Q: What does HSE06 give for Ge2W (space group I4/mmm, No. 139) (uniaxial [110] strain of +1%, laterally clamped)?
A: The computed band gap E_g is 0.00 eV.

Task: estimate the MGGAC result for InSbO3 (space group Pna21).
Answer: hole effective mass (harmonic mean over directions) 1.439 m₀

Q: What does HSE06 give for Au3Zn (space group Pm-3m, No. 221) (remark: without LO-TO splitting)?
A: The ω_max(Γ) is 144 cm^-1.

Q: What does r2SCAN give for Sc4BSe3 (space group Cmmm)?
A: The density ρ is 4.633 g/cm3, the average nearest-neighbor distance ⟨d_NN⟩ is 2.553 angstrom, the a-axis lattice constant is 7.657 angstrom, the lattice parameter b is 10.73 angstrom, the unit-cell edge length c is 3.731 angstrom and the average of the 6 shortest interatomic distances from the B site is 2.461 angstrom.

Q: What does HSE06 give for Pt5AlSi (space group P4/mmm)?
A: The elastic constant C33 is 358.1 GPa, the elastic constant C44 is 98.60 GPa, the isotropic Poisson ratio (VRH) is 0.323, the longitudinal acoustic velocity (polycrystalline average) is 4.737 km s⁻¹, the speed of sound (shear waves, polycrystal) is 2.422 km s⁻¹ and the Debye temperature derived from elastic moduli is 327.9 K.

Q: What does revTPSS give for B3P2Sb (space group P3m1, No. 156) (+1.5% biaxial (0001) strain at constant perpendicular cell length)?
A: The strain energy is 6.515 meV atom⁻¹ and the average in-plane stress (tensile positive) is 4.991 GPa.

Task: estimate the r2SCAN result for CdCo2P2 (space group I4/mmm, No. 139) (+1.5% equibiaxial strain in (100)).
Answer: unit-cell edge length c 8.961 angstrom, density ρ 7.239 g/cm3, average nearest-neighbor distance ⟨d_NN⟩ 2.359 angstrom, min. P–1NN distance 2.218 angstrom, longest P–X distance (X = first-shell neighbor) 2.255 angstrom and strain along the (100) plane normal -1.426 %

Q: What does HSE06 give for SrGe2Bi (space group P4/mmm)?
A: The density of states within about 0.2 eV of the Fermi energy is 0.493 states/eV per atom.

Q: What does DD-RSH-CAM give for WSTe (space group R3m) (-1.5% biaxial strain in the (0001) plane, other dimensions held)?
A: The computed minimum direct band gap is 1.909 eV.

Task: estimate the GW (G0W0 from PBEsol) result for fcc Ca (space group Fm-3m, No. 225) (+3% uniaxial strain parallel to [111]).
Answer: computed band gap E_g 0.00 eV
Experimentally, unstrained Ca (fcc, Fm-3m) has a band gap of 0 eV (a metal, no gap).

Task: estimate the r²SCAN+rVV10 result for Ti2Pt2Ni2InAl (space group P-4m2).
Answer: density of states within about 0.2 eV of the Fermi energy 0.751 states/eV per atom

Q: What does r2SCAN give for AgGaSc (space group P-6m2, No. 187) (+1.5% uniaxial strain parallel to [1-100])?
A: The computed band gap E_g is 0.00 eV.

Q: What does M06-SX give for AgBr5Ca2 (space group C2/c, No. 15)?
A: The computed minimum direct band gap is 3.829 eV.

Task: estimate the N12-SX result for F2HNa3 (space group Immm, No. 71) (+1.6% uniaxial strain parallel to [001]).
Answer: computed minimum direct band gap 6.944 eV

Q: What does r2SCAN give for Mg2SSe (space group P-4m2, No. 115) (+0.5% equibiaxial strain in (100))?
A: The computed band gap E_g is 3.42 eV.

Task: estimate the r2SCAN result for Ca2ClO3Sc (space group P4/nmm, No. 129) (fixed Sr2ScO3Cl cell).
Answer: average nearest-neighbor distance ⟨d_NN⟩ 2.228 angstrom and Ca-site bond distance averaged over the first neighbor shell 2.413 angstrom

Task: estimate the LDA result for WIr2In (space group P4/mmm).
Answer: density of states within about 0.2 eV of the Fermi energy 0.423 states/eV per atom and mean carrier speed at the Fermi energy 7.121 10⁵ m/s

Q: What does HISS give for CGa2Mn2Y (space group P4/mmm, No. 123) (-1% uniaxial strain parallel to [100])?
A: The density of states within about 0.2 eV of the Fermi energy is 0.295 states/eV per atom, the spin polarisation in the vicinity of the Fermi level is -9.68 %, the largest local spin magnetic moment μ_spin is 3.511 μB, the strain energy is 0.987 meV atom⁻¹ and the applied uniaxial stress (σ > 0 for tension) is -1.992 GPa.

Q: What does vdW-DF2 give for Au4Mg2Rh (space group I4/mmm, No. 139)?
A: The computed band gap E_g is 0.00 eV.

Task: estimate the PBEsol result for InN2Sc (space group I4_1/amd, No. 141) (+1.5% biaxial (001) strain at constant perpendicular cell length).
Answer: strain energy 6.424 meV atom⁻¹ and average in-plane stress (tensile positive) 5.889 GPa

Q: What does HSE06 give for COZr4 (space group P2/m, No. 10)?
A: The incompressibility is 151 GPa.

Task: estimate the PBEsol result for As2BrIZn4 (space group I-4, No. 82) (-0.8% equibiaxial strain in (100)).
Answer: volume 25.3 Å^3/atom

Task: estimate the PBEsol result for MnO2Sr2Te2Zn (space group Cm, No. 8).
Answer: volume 22.8 Å^3/atom

Task: estimate the HSE06 result for BIn3N2P2 (space group P-4m2, No. 115) (+0.75% equibiaxial strain in (001)).
Answer: volume 16.8 Å^3/atom